1. Cl/α-cristobalite SiO2(101) at a coverage of 4.9 nm⁻², etch step (*O)3SiCl + HF(g) + HF(g) → (*O)3SiF + HCl(g) + HF(g) (HF replacing Cl, with a second HF as the proton's relay), A_cell = 1.63 nm²: HSE06-D3(BJ)//r²SCAN+rVV10 with a CCSD(T) cluster correction (remark: not checked against measurements) co-adsorption energy of both molecules before reaction (negative if bound) -0.43 eV, reaction energy (from the separated reactants to the separated products) -0.53 eV, reaction energy (from the separated reactants to the adsorbed products, before desorption) -0.96 eV, desorption energy of both gaseous products 0.43 eV